Computed values

Task: estimate the r2SCAN result for a near-interface V_O–H complex for SiO2 on polar-face 4H-SiC (depth 3.1 Å from interface 1 into amorphous SiO2, 4H-SiC Si face (0001)) (remark: one site in one model; one charge is only metastable; its rebonding leaves an atom further out short of a bond; the same calculation in HSE06 missed its lab check).
Answer: (0/-1) charge transition level above the VBM of 4H-SiC 2.77 eV